DFT results

Crystal, Space group, Case, Theory, Spin-up minus spin-down electron count in the atom's Voronoi cell [electrons]
monoclinic HfO2, P2_1/c, "C incorporated on the O sublattice paired with La incorporated on the Hf sublattice, charge 0, spin 1/2, on the O site with 4 Hf at a mean 2.20 Å, about C1 symmetry, nucleus: C with 1 O at 1.40 Å, 3 Hf at 2.13 to 2.49 Å and 1 La at 2.56 Å, part of the defect and with the most spin", r2SCAN on HSE06 geometries, 0.589